First-principles data

Sn6PdSe2 (P-62m)
functional: PBEsol
remark: without LO-TO splitting
highest phonon wavenumber at q = 0 (without LO–TO splitting): 156 1/cm

MgTiNi4 (F-43m)
functional: PBEsol
remark: without LO-TO splitting
highest phonon wavenumber at q = 0 (without LO–TO splitting): 400 1/cm

SnZrFr$_{8}$Te$_{8}$ (Amm2)
functional: PET-MAD-S 1.6 (machine-learned potential)
remark: without LO-TO splitting
highest phonon wavenumber at q = 0 (without LO–TO splitting): 233 1/cm

Co$_{3}$NP (Cmcm)
functional: MACE-MPA-0 (machine-learned potential)
remark: without LO-TO splitting
highest phonon wavenumber at q = 0 (without LO–TO splitting): 442 1/cm

BaLaCuS2Se (Cmcm)
functional: SevenNet-l3i5 (machine-learned potential)
remark: without LO-TO splitting
highest phonon wavenumber at q = 0 (without LO–TO splitting): 252 1/cm

Ag$_{4}$Au (I4/m)
functional: HSE06
remark: without LO-TO splitting
highest phonon wavenumber at q = 0 (without LO–TO splitting): 143 1/cm

BiAlRu$_{3}$Y (P$\bar{6}$m2)
functional: PET-OMat-S (machine-learned potential)
remark: without LO-TO splitting
highest phonon wavenumber at q = 0 (without LO–TO splitting): 389 1/cm

OsIn3 (P42/mnm)
functional: BEEF-vdW
remark: without LO-TO splitting
highest phonon wavenumber at q = 0 (without LO–TO splitting): 215 1/cm

Pb$_{5}$MgSe$_{2}$Te$_{4}$ (P3m1)
functional: PET-OMat-S (machine-learned potential)
remark: without LO-TO splitting
highest phonon wavenumber at q = 0 (without LO–TO splitting): 180 1/cm

Nb$_{2}$ZnLaO$_{7}$Cl (P4/mmm)
functional: PET-OMat-S (machine-learned potential)
remark: without LO-TO splitting
highest phonon wavenumber at q = 0 (without LO–TO splitting): 952 1/cm

Al$_{2}$Cr$_{3}$MoC$_{2}$ (P3m1)
functional: SevenNet-l3i5 (machine-learned potential)
remark: without LO-TO splitting
highest phonon wavenumber at q = 0 (without LO–TO splitting): 624 1/cm

NiRu$_{2}$Ti (P4/mmm)
functional: MACE-MPA-0 (machine-learned potential)
remark: without LO-TO splitting
highest phonon wavenumber at q = 0 (without LO–TO splitting): 205 1/cm

AlCoPt (Pnma)
functional: r²SCAN
remark: doubtful; without LO-TO splitting
highest phonon wavenumber at q = 0 (without LO–TO splitting): 333 1/cm

Al$_{2}$Ga$_{4}$PSb$_{5}$ (P3m1)
functional: SevenNet-0 (machine-learned potential)
remark: without LO-TO splitting
highest phonon wavenumber at q = 0 (without LO–TO splitting): 333 1/cm

GaTa$_{4}$GeC$_{2}$ (P$\bar{6}$m2)
functional: MACE-MPA-0 (machine-learned potential)
remark: without LO-TO splitting
highest phonon wavenumber at q = 0 (without LO–TO splitting): 561 1/cm

Cu$_{3}$Pd$_{2}$Co$_{2}$ (Imm2)
functional: PET-OMat-S (machine-learned potential)
remark: without LO-TO splitting
highest phonon wavenumber at q = 0 (without LO–TO splitting): 236 1/cm

Ni$_{2}$Co$_{3}$ (P4/mmm)
functional: PBEsol
remark: without LO-TO splitting
highest phonon wavenumber at q = 0 (without LO–TO splitting): 284 1/cm

Cu$_{2}$TiScSi$_{2}$ (P2$_{1}$/m)
functional: PET-OMAD-S (machine-learned potential)
remark: without LO-TO splitting
highest phonon wavenumber at q = 0 (without LO–TO splitting): 389 1/cm

monoclinic Ga2 S1 Se1 Te1 (Cm)
functional: vdW-DF2
remark: without LO-TO splitting
highest phonon wavenumber at q = 0 (without LO–TO splitting): 276 1/cm

K$_{4}$Na$_{2}$SbBi (P$\bar{6}$m2)
functional: PET-MAD-S 1.6 (machine-learned potential)
remark: without LO-TO splitting
highest phonon wavenumber at q = 0 (without LO–TO splitting): 152 1/cm

Sn$_{3}$Ge$_{7}$C$_{2}$ (Cm)
functional: PET-OMAD-S (machine-learned potential)
remark: doubtful: it relaxed to a cell whose proportions differ from the given one's by over 8%; without LO-TO splitting
highest phonon wavenumber at q = 0 (without LO–TO splitting): 690 1/cm

PtCaSe$_{3}$ (P6$_{3}$/mmc)
functional: MACE-MPA-0 (machine-learned potential)
remark: doubtful: it relaxed to a cell whose proportions differ from the given one's by over 8%; without LO-TO splitting
highest phonon wavenumber at q = 0 (without LO–TO splitting): 219 1/cm

AlSn$_{3}$La$_{12}$ (P4/mmm)
functional: PBEsol
remark: without LO-TO splitting
highest phonon wavenumber at q = 0 (without LO–TO splitting): 179 1/cm

NbTi$_{2}$Te$_{4}$ (C2/m)
functional: PET-OMat-S (machine-learned potential)
remark: without LO-TO splitting
highest phonon wavenumber at q = 0 (without LO–TO splitting): 254 1/cm